formula  case  functional  result
gaseous AsN  name: arsenic mononitride  ωB97X-D3(BJ)  q_Hirshfeld(As) 0.31 e; q_Hirshfeld(N) -0.31 e
elementary step BHN(C(CH3)(NCH3))(CH3)* → BH* + Me-amd* on the (111) surface of iridium  Me-amd: N,N'-dimethylacetamidinate  RPBE//rev-vdW-DF2  energy barrier for the surface reaction from the adsorbed initial state 0.29 eV